[anisotropic Eliashberg theory in r2SCAN] ScCuSi [P-62m]: Tc (anisotropic Eliashberg, r2SCAN, any SOC correction included) = 0.0 K
[r2SCANh] YScN2 [R-3m]: optical dielectric constant = 8.71, frequency of the lowest Γ-point optical mode = 169 cm^-1, max. Gamma-point phonon frequency (incl. LO/TO splitting) = 626 cm^-1
[r2SCANh] Sr2Ti6O11N2 [C2/m]: optical dielectric constant = 5.22, frequency of the lowest Γ-point optical mode = 66 cm^-1, max. Gamma-point phonon frequency (incl. LO/TO splitting) = 924 cm^-1
[vdW-DF-cx] Ba4InO [Cmcm]: cell volume per atom = 35.4 Å^3/atom
[r2SCAN, for the best-conducting or the mean polarisation] Zr2FeGe2 [C2/m] (remark: above a zero of ε1 at 0.70 eV that is too damped to count): lowest plasmon resonance energy (max-conductivity or avg. polarization) = 17.86 eV
[Monte Carlo on r2SCAN's valleys] AlGeTe3 [P-31m], bands: r2scan, direction: fastest, kelvin: 300, field: 100, length: 50: μe along the field (Monte Carlo) = 160 cm²/Vs
[DFT-r2SCAN] KYW2O8 [C2/m]: calculated Kane energy at the minimum direct band gap = 0.07 eV
[DFT-r2SCAN] Cu2Ni3Se8 [C2/m]: mass per unit volume = 6.44 g cm⁻³, energy above the convex hull of competing phases = 44 meV/atom, atomisation energy per atom = 3.47 eV/atom, total DOS at the Fermi energy = 0.40 per eV per atom
[r2SCAN+U] Li4Ni3Fe(PO4)4 [Pm]: shear modulus = 63 GPa, elastic modulus = 158 GPa
[r2SCAN+rVV10] Ta7Mo [P4/mmm]: shear modulus = 64 GPa, elastic modulus = 175 GPa
[DFT-r2SCAN] RaCa2O3 [P-3m1], (10-12) face: valence band maximum below the vacuum level = 3.55 eV
[r2SCAN+U] TlScCr2O8 [C2/m]: calculated energy gap = 2.53 eV